{"formula": "rhombohedral Lu₄ZrTi₃O₁₄", "sg": "R3̄m", "xc": "HSE06 hybrid DFT", "remark": "doubtful: it includes the strain energy of another functional's geometry", "energy relative to the composition-weighted average of Lu₂Ti₂O₇ and Lu₂Zr₂O₇ in their Fd3̄m forms [meV per atom]": 0.241}